Calculated properties

- LaTa3O9 (space group Pnma, orthorhombic), promethium substitutional on lanthanum (Pm_La), growth conditions most conducive to defect formation: r2SCAN with HSE06 band edges (remark: further charges may be stable) formation energy (charge 0, Fermi level at VBM) 0.14 eV
- HfZrO4 (space group Pc), Al on Zr's site next to Si on Hf's site, an ordered alloy: DFT-HSE06 (remark: the host may rearrange around Al_Zr–Si_Hf(+1)) transition level ε(+1/0) measured from the VBM 0.95 eV, transition level ε(+1/0) measured down from the CBM 4.63 eV
- Ga27As26N (space group P1), Mg on Ga's site, site 1a at 0.7 0.38 0.38: r2SCAN with HSE06 band edges transition level ε(0/-1) measured from the VBM 0.02 eV, transition level ε(0/-1) measured down from the CBM 1.04 eV
- ordered Hg0.5Cd0.25Zn0.25S (001) surface (space group I-42m, tetragonal), terminated by a half-occupied layer of Hg, with 2 S beneath: DFT-r2SCAN direction-averaged surface stress (tensile positive) 0.1 N/m
- Sr3WO6 (space group R-3, rhombohedral), carbon substitutional on oxygen (C_O), at (0.03, 0.18, 0.41), Wyckoff 18f, defect E_form minimized over allowed chemical potentials: r2SCAN with HSE06 band edges (remark: further charges may be stable) ΔH_f (E_F = E_VBM + E_g/2) 3.13 eV
- RbBSe3 (space group P21/c), F on Se's site, site 4e at 0.04 0.69 0.86: r2SCAN+rVV10 with HSE06 band edges PL FWHM (300 K, electron capture, initial charge 0) 0.50 eV
- marcasite-type FeP2 (110) surface (space group Pnnm, orthorhombic), P-terminated, with P and 2 Fe beneath: DFT-r2SCAN surface energy γ 2.1 J/m²
- Sr2NbO3N (110) surface (space group Cmcm, orthorhombic), terminated by a half-occupied layer of O, with O beneath, from the bulk band edges: DFT-r2SCAN valence band maximum below the vacuum level 4.2 eV